Simulation summary

| formula | space group | system | theory | remark | result |
|---|---|---|---|---|---|
| N diffusion along the Σ17 (410)[001] symmetric tilt grain boundary in fcc Cu | - | - | PBEsol | the same calculation in r2SCAN missed its lab check | relative energy of substitutional N, referenced to the most stable N state there 0.77 eV; ΔE(N_i) relative to the most stable N state there 0.00 eV |
| organosilicate glass (SiCOH) with one methyl group to each Si (modelled as Si22C22O33H66) | - | reaction Si-CH3 + HBr → Si-Br + CH4 of one molecule with one Si-CH3 bond, at one 1.84 Å bond picked as typical, with the attacked Si bonded to O at 1.62, O at 1.63, O at 1.63 and C at 1.84 Å, and the leaving C to 3 H and 1 Si at angles of 111°, 111° and 111° to the bond | transition-state theory on r²SCAN+rVV10 | not checked against measurements; the glass is a bond-switching model; may be several orders of magnitude too high; no tunnelling or back reaction | log₁₀ of the elementary-step rate constant in s⁻¹ once the molecule has reached the bond, at 25 °C -15.5; log10 of the reaction rate per bond in s⁻¹ at 25 °C, in equilibrium with the gas at 1 bar -21.4 |
| niobium-doped 2H-MoTe₂ (P63/mmc) at a doping level of 5.4×10²⁰ atoms/cm³ (4.17% Mo-site substitution) | - | layered bulk, neutral dopants in a periodic supercell, undoped r2SCAN+rVV10 lattice parameters, without SOC | r²SCAN on r²SCAN+rVV10 geometries | not checked against measurements | EV(doped) − EV(undoped) with the host cores aligned 0.047 eV; spectral weight PKm(k) of the valence band edge state 97 %; fraction of the valence band edge state on niobium 3.1 %; CBM energy of the doped crystal relative to the pristine CBM, after alignment at the host cores 0.025 eV; retained spectral weight at the conduction band minimum (CBM) 98 %; atom-projected weight of Nb at the conduction band edge EC 1.0 % |
| the gas-phase ligand exchange MoI4 + SiH3N(CH3)2 → Mo(N(CH3)2)I3 + SiH3I | - | - | ωB97X-D3(BJ) | - | Mo–I interatomic distance for the bond that reacts in the first reactant 2.53 Å; MBO of the reacting Mo–I bond in reactant 1 1.28; first reactant's Hirshfeld charge on molybdenum 0.34 e; internuclear distance of the reacting Si–N bond in the second reactant 1.72 Å; Mayer bond order (MBO) of the reactive Si–N bond in the second reactant 1.11; Si Hirshfeld charge (reactant 2) 0.34 e |
| amorphous indium gallium oxide with an atomic In:Ga ratio of 1:5 | - | Ga atom (bonded to 5 O; 3.41 Å from the defect) at interstitial H (charge -1; as a hydroxyl; nearest metals Ga at 2.4 Å, Ga at 2.7 Å, In at 2.7 Å, Ga at 2.8 Å and In at 3.2 Å) | HSE06 on r²SCAN geometries | such values missed their lab check; a learned potential made the glass; it may ionize in a larger cell; metals trap two of the electrons, and in HSE06 such forms are almost never as stable as charge +1 | ⁷¹Ga NMR quadrupolar coupling parameter C_Q 23.6 MHz |
| Co(CO)₃(NO)* dissociation to Co(CO)₃* and NO* on Co–Si-terminated CoSi(100) with an adlayer of 20.5 Co atoms nm⁻² | - | 1.17 nm² surface supercell | rev-vdW-DF2 | this method missed its lab check on clean surfaces' barriers | Ea,app (from the gas-phase reactant) -3.54 eV |
| cubic Sc₂O₃ | - | oxygen vacancy defect next to a nitrogen dopant on an oxygen site (VO–NO), charge +1, C1 symmetry, local vibrational mode: the only one, mainly a stretch of Sc-N | r2SCAN | its lab check passed, but had no case like this | harmonic frequency 757 cm⁻¹; harmonic frequency ω with nitrogen-15 substituted for the defect's nitrogen-14 atom 741 cm⁻¹ |
| near-interface V_O in a Hf₀.₅Zr₀.₅O₂/SiO₂/Si(001) heterostructure | - | 2.6 Å inside the a-SiO₂ layer, measured from interface 4 at the lower Si (001) face, site with 2 Si neighbours | HSE06 | one site in one model; a metastable level; includes a wider rearrangement of the stack; not converged with the cell's size; this method missed its lab check | (+2/+1) charge transition level above the Si VBM 1.10 eV; E_CBM(Si) − ε(+2/+1) 0.02 eV; +2/+1 trap level above the valence band edge of amorphous Hf₀.₅Zr₀.₅O₂ 4.39 eV; separation between the amorphous Hf₀.₅Zr₀.₅O₂ conduction-band edge and the +2/+1 trap level, EC − Et 0.92 eV; +2/+1 trap level above the valence band edge of amorphous SiO₂ 4.91 eV; separation between the amorphous SiO₂ conduction-band edge and the +2/+1 trap level, EC − Et 2.56 eV |
| bare GaN(10-10) | - | intact adsorbed WF6, coverage 1.01 per nm² | r²SCAN on r²SCAN+rVV10 geometries | partly dissociated, with a bond stretched by over 18% | adsorbate-induced vacuum level shift relative to the adsorbate-free surface 0.97 eV |
| reaction MoCp(CO)2(NO)(g) + 7/2 O3(g) → Mo(s) + 4 CO2(g) + 3 CO(g) + 1/2 N2(g) + 5/2 H2O(g) | - | - | optB88-vdW//rev-vdW-DF2 | this method missed its lab check, putting depositions too far uphill | ΔE_elec of reaction -25.08 eV; free energy of reaction, ΔGr, at 200 °C and a partial pressure of 1 bar for each gas -28.85 eV; free energy of reaction, ΔGr, at 300 °C and a partial pressure of 1 bar for each gas -29.63 eV; free energy of reaction, ΔGr, at 400 °C and a partial pressure of 1 bar for each gas -30.40 eV |
| clean Si(111)-(2×2) adatom–rest-atom surface | - | C atom (in CO; bonded to O, and to 2 Si of the surface) of reacted CO (inserted into a surface Si-Si bond), 0.65 nm⁻² coverage | HSE06 ΔSCF on r²SCAN+rVV10 geometries | the real surface's full reconstruction is left out; other products may be lower; less sure, as electrons probably drifted into a level that the hole pulls down | C 1s binding energy (referenced to the vacuum level of the adsorbate-free surface, calibrated to one measured line) 290.61 eV |
| SnSSe (S-Sn-Se from the bottom) on ZrS₂ bilayer as its top layer slides from the AbC AcB into the AbC BaC stacking | - | stacking listed bottom to top, anions in uppercase, layers strained to a common in-plane lattice constant | LDA | not checked against measurements | peak interlayer shear stress out of AbC AcB stacking 434 MPa |
| clean Ru(0001) | - | band of the twist of NH2 bonded to two Ru (one mode per cell) at the reacting site before the step NH2* → NH* + H* (earlier: NH2 is adsorbed alone), 1.0 nm² supercell | rev-vdW-DF2 | not checked against measurements | out-of-plane IR intensity per cell 0.0 km/mol |
| interstitial La in amorphous Na₂Si₂O₅ | - | Fermi energy at midgap | HSE06 on r²SCAN geometries | not checked against measurements; a learned potential made the glass | energetically favored charge state 3 e |
| normal-density amorphous SiO₂ generated by bond switching | - | one Cl2 molecule, solute at rest in its lowest-energy site in one amorphous cell, centred 3.42 Å from the nearest atom of the solute-free host, minimum solute–host separation r(Cl–O) = 3.04 Å | r²SCAN+rVV10 | the glass is a bond-switching model | highest harmonic vibrational wavenumber of the guest in the rigid glass 540 cm⁻¹; 2nd highest harmonic frequency of the guest (host atoms fixed) 80 cm⁻¹; 3rd highest harmonic vibrational wavenumber of the guest in the rigid glass 60 cm⁻¹; ω_harm of the guest (4th highest mode, fixed host) 40 cm⁻¹; ω_harm of the guest (5th highest mode, fixed host) 40 cm⁻¹; ω_harm of the guest (6th highest mode, fixed host) 20 cm⁻¹ |
| HfSiO₄ in non-crystalline form | - | reaction Hf-O + CH3OH → Hf-OCH3 + H-O of one molecule with one Hf-O bond, for a single site chosen for its low-energy transition state, bond length 1.98 Å, the Hf under attack bound to 6 O and the departing O to 1 Si and 1 Hf at 142° to that bond | PBE0-D3(BJ) on r²SCAN+rVV10 geometries | a learned potential made the glass; the attacked bond doesn't fully break; a higher saddle may lie on the way | computed Eg(Γ) at the transition state 6.88 eV |
| additional F atom in a-Ti₃₅Al₁₅N₅₀ | - | in one cell, at the most stable site, with nearby atoms Al 1.77, Ti 2.05, Al 2.61 Å away | r2SCAN | a most stable site has a host atom moved to another place, and a lower one may have been missed; a learned potential made the glass | lowest of the three normal-mode frequencies of fluorine in a rigid host 202 cm⁻¹; frequency of the second-lowest of the three fluorine vibrational modes with the host held fixed 286 cm⁻¹; F vibrational frequency (frozen host, highest of three modes) 500 cm⁻¹ |
| H₂* on CsCl-structured RuSi(110), Ru/Si-terminated, precovered with 14.4 H nm⁻² | - | 0.97 nm² surface supercell | rev-vdW-DF2 | this method missed its lab check on clean surfaces | chemisorption or physisorption energy (negative if bound) -0.07 eV |
| amorphous In-Ga-Zn oxide (In:Ga:Zn = 2:3:1) | - | O atom (bonded to 1 In and 2 Ga at 1.85 to 2.18 Å), defect-free, quenched sample 5 | LAK on r²SCAN geometries | such values missed their lab check; a learned potential made the glass | ¹⁷O quadrupole coupling C_Q (eQV_zz/h) 5.14 MHz |
| the reaction 2 MoOCl4(g) + 3 N2H4(g) → Mo2N(s) + 5/2 N2(g) + 8 HCl(g) + 2 H2O(g) | - | - | optB88-vdW//rev-vdW-DF2 | this method missed its lab check, putting depositions too far uphill | ΔE_elec of reaction 0.17 eV; free energy of reaction, ΔGr, at 200 °C and a partial pressure of 1 bar for each gas -5.76 eV; free energy of reaction, ΔGr, at 300 °C and a partial pressure of 1 bar for each gas -6.77 eV; free energy of reaction, ΔGr, at 400 °C and a partial pressure of 1 bar for each gas -7.79 eV |
| the reaction Ta(NH)F5* → Ta(NH)F4* + F* on N-terminated ε-TaN(10-11) | - | - | rev-vdW-DF2 | - | Ta-F separation at the saddle point for the dissociating bond 2.95 Å; rigid-slab imaginary frequency at the first-order saddle point, given as a positive number 43 cm⁻¹; net QTAIM charge on the adsorbate in the transition state -1.79 e; zero-point energy correction to the forward activation energy -0.02 eV |
| SiH₃SiHSiH₃(ads) on Ti₅Si₃(0001) with Si/Ti termination | - | - | rev-vdW-DF2 | the program warned about an electronic state | closest Si(ads)–Ti(surf) contact 2.55 Å; closest H(ads)–Ti(surf) contact 2.00 Å; longest Si-H bond length in the adsorbate 1.57 Å; intramolecular Si–Si bond length of the adsorbed species 2.32 Å |
| Al₃Hf | I4/mmm | freestanding (101) thin film (t = 1.16 nm), D0_22, 13-layer slab, both surfaces Al-terminated, cleavage plane 0.90 Å above the next Al plane | PBEsol on rescaled r²SCAN geometries | partly reconstructed from the ideal cut | N(EF) 0.275 states/(eV atom) |
| SiCl₄ adsorbate on a tetragonal WSi₂(112) slab with Si termination and a pre-existing W adlayer of 18.5 atoms nm⁻² | - | 1.24 nm² surface supercell | optB88-vdW//rev-vdW-DF2 | the same calculation in rev-vdW-DF2 missed its lab check on clean surfaces; an adsorbed state may be short-lived; it may split as it lands; the layer is metastable | chemisorption or physisorption energy (negative if bound) -1.41 eV |
| monoclinic HfO2 | P21/c | Sc on Hf's site next to Ta on Hf's site, charge 0 | r2SCAN | - | mean Bader charge on 2 O atoms at 3.1 Å from the defect centre -1.35 e; Q_Hf (Bader, single atom at r = 3.3 Å from the defect centre) 2.65 e; Q_O (Bader, single atom at r = 3.3 Å from the defect centre) -1.33 e; Q_O (Bader, single atom at r = 3.4 Å from the defect centre) -1.35 e; Q_O (Bader, single atom at r = 3.8 Å from the defect centre) -1.33 e; Q_O (Bader, single atom at r = 3.9 Å from the defect centre) -1.35 e |
| rutile TiO₂ | - | mercury dopant on a titanium site (HgTi), charge -2, atom: O with 2 Ti at 1.86 to 1.87 Å and 1 Hg at 2.14 Å, 2.1 Å from the defect | HSE06 ΔSCF on r²SCAN geometries | such values missed their lab check | O 1s core-electron binding energy shift (ΔCEBE) relative to the pristine lattice 0.04 eV |
| clean Co(0001) | - | ordered monolayer of the phosphonic acid C18H39O3P (R-PO(OH)2 → RPO3H* + ½ H2, R = octadecyl), 3.81 molecules/nm², 1 per cell | BEEF-vdW on rev-vdW-DF2 geometries | not checked against measurements | reaction energy per molecule relative to the uncoated surface and gas-phase molecules (negative = favorable) -1.91 eV; work function of the unfunctionalized surface 5.14 eV |
| the reaction Ru(tmm)(CO)3* → Ru(CH2C(CH)CH2)(CO)3* + H* on Al-terminated RuAl(100) precovered with 14.9 Al per nm² | - | 1.61 nm² cell, tmm: trimethylenemethane | RPBE//rev-vdW-DF2 | the surface itself rearranges; the layer is metastable; a lower path, on which other bonds change too, may exist; it binds differently on the clean surface | change in apparent activation energy relative to the clean surface, both measured from the gas phase 0.01 eV |
| Ta₂C | P3̄m1 | fluorine trapped by the tantalum vacancy | PBEsol on rescaled r²SCAN geometries | not checked against measurements | common logarithm of the vacancy content per matrix atom that puts half of the F in F–vacancy complexes at 100 °C -39.3; common logarithm of the vacancy content per matrix atom that puts half of the F in F–vacancy complexes at 400 °C -22.1; common logarithm of the vacancy content per matrix atom that puts half of the F in F–vacancy complexes at 800 °C -14.1 |
| c-ZrO₂ (111) slab in vacuum (Fm-3m, 5 cation layers) | - | at a biaxial strain of +3%, bare, with symmetry imposed | one-shot HSE06 on r²SCAN+rVV10 orbitals and geometries | not checked against measurements; keeps its phase only while its symmetry is held; the k-mesh can miss a band edge | energy from the valence band maximum to the vacuum level (average of both surfaces) 7.60 eV; average electron affinity (EA) of the top and bottom surfaces 2.45 eV; computed energy band gap (counting any surface states) 5.14 eV |
| CH₃CHCH₂ adsorbate on Al/Cu-terminated η2-CuAl(001) slab (axes b < c < a) | - | - | rev-vdW-DF2 | - | ΔZPE of adsorption 0.01 eV; Bader net charge Q_ads -1.32 e; ΔΦ_ads at an area of 1.23 nm² per adsorbate 0.21 eV; highest harmonic wavenumber of the adsorbate 2969 cm⁻¹ |
| HfO₂ + 6.25 at.% Gd (cation basis), orthorhombic Pbca, antipolar, with 1.56% of O sites empty to balance the dopant charge | - | epitaxially strained to the (111) plane of the polar phase at 0% biaxial strain, in its own lowest-energy orientation, single Hf₃₀Gd₂O₆₃ SQS | HSE06 on r²SCAN+rVV10 geometries | not checked against measurements; 4f levels left out | highest occupied energy level vs. that of the ferroelectric Pca2_1 film, aligned on the anions -0.12 eV; CBM position referenced to the CBM of the polar Pca21 film, using anion alignment 0.56 eV |